Simulation summary

1. As vacancy carrying 2 added H near the interface of an Al2O3 layer on As-terminated In0.5Ga0.5As(001), 1.1 Å into the In0.5Ga0.5As from interface 1, the upper As-terminated (001) face of In0.5Ga0.5As against Al2O3: HISS (remark: one site in one model; a metastable level in HSE06; the passivant doesn't stay bonded at the defect; its depth differs with its charge; the same calculation in HSE06 missed its lab check) thermodynamic charge transition level ε(+5/+4) referenced to the In0.5Ga0.5As valence band maximum 0.29 eV, thermodynamic charge transition level ε(+3/+2) referenced to the In0.5Ga0.5As valence band maximum 0.54 eV